The ligand transfer F* + Si(CH3)4 → CH3* + SiF(CH3)3, which hands CH3 to a top Ga atom (originally bonded to 3 F and 2 O) on fluorinated β-Ga$_2$O$_3$(010) with 11.6 F/nm² (1.37 nm² cell) was studied in r²SCAN+rVV10 (remark: not checked against measurements; the product has a lower form; the surface is metastable, as it has a lower form), where its reaction energy (from the separated reactants to the separated products) equals 0.04 eV and its desorption energy of the gaseous product equals 1.55 eV.